Within PBEsol ΔSCF on r2SCAN+rVV10 geometries, a surface Ru atom (bonded to 9 Ru, and to N of the adsorbate; 1.1 Å below the adsorbate-free surface's top heavy atom) beside reacted SiH2(NHtBu)2 (split into C8H20N2Si (on O and Ru) and 2 × H (on Ru)) on Ru(0001) with one hcp-bound O atom per four top-layer Ru atoms (2×2 periodicity) (coverage 0.57 per nm²) (remark: its lab check passed, but had no case like this; other products may be lower) is found to have a BE(Ru 3d5/2) relative to the Fermi edge with single-line experimental calibration of 279.92 eV and a ruthenium 3d5/2 core-electron binding energy shift (ΔCEBE) from the same level in the substrate of -0.08 eV.
Within r2SCAN-D4//ωB97X-D3(BJ), the gas-phase protolysis Mo(CH2CHCH2)Cp(CO)2 + (CH3)3CNH2 → Mo((CH3)3CNH)Cp(CO)2 + CH3CHCH2 (remark: the same calculation in ωB97M-V missed its lab check on activation energies) is found to have an activation enthalpy at 298 K relative to the separated reactants on the singlet surface of 97.2 kJ/mol.
the reaction Rh(acac)(CO)2* → Rh(CO)2* + acac* on Rh(211) precovered with 7.9 O per nm² (1.78 nm² cell, acac: acetylacetonate) was studied in r2SCAN+rVV10//rev-vdW-DF2 (remark: the same calculation in rev-vdW-DF2 missed its lab check on clean surfaces' barriers; the surface itself rearranges; DFT didn't follow the whole path; the slab's lower magnetic state isn't used), where its intrinsic activation energy of the surface step, from the adsorbed reactant equals 0.62 eV and its E_TS relative to the gas-phase reactant equals -1.40 eV.
Within optB86b-vdW on r2SCAN geometries, Be migration by the vacancy mechanism in VN (space group P-6m2) (on N's site, paired with a vacancy of N) (remark: the same calculation in r2SCAN missed its lab check; a structure wasn't relaxed in its final electronic state) is found to have an activation energy for diffusion with a frozen-in vacancy concentration of 2.00 eV.
The reaction GaCl3(g) + NH2* → NH(GaCl2)* + HCl(g) (exchange with a surface group; the two bonds swap partners) at a surface Ga atom on otherwise clean GaN(10-10) (a neighbouring N bears H, 1.32 nm² cell) was studied in RPBE//r2SCAN+rVV10 (remark: not checked against measurements; other bonds change too), where its reaction energy from separated reactants to separated products equals 0.03 eV.
H diffusion along the coherent interface of Rh(111) with Ru(0001) (matched at 1:1 surface cells, rotated by 0°, Ru strained by -0.6% and -0.6%) was studied in r2SCAN meta-GGA (remark: this method missed its lab check; an idealized interface), where its H interstitial migration barrier along [-101] equals 0.35 eV and its H interstitial migration barrier along [1-21] equals 0.35 eV.
Within HSE06 on r2SCAN+rVV10 geometries, anatase-phase TiO2 in which 1 Lu and 1 Ta replace Ti atoms in a cell of 16 formula units (lowest arrangement found, stress-free) (remark: the same calculation in r2SCAN+rVV10 missed its lab check; the rutile cell can't hold a distortion that may lower it; these methods wrongly put other TiO2 phases below rutile) is found to have an E_rel (rutile reference) of -85.9 meV per formula unit.
Within RPBE//rev-vdW-DF2, the reaction SiF4* → SiF3* + F* on Si-terminated IrSi(011) (axes b < a < c) precovered with 5.1 Cl per nm² (1.57 nm² cell) (remark: the layer rearranges into a higher form than its reference, and a lower one may exist; the reactant is unbound in this method, so this means little) is found to have an intrinsic activation energy of the surface step, from the adsorbed reactant of 2.20 eV.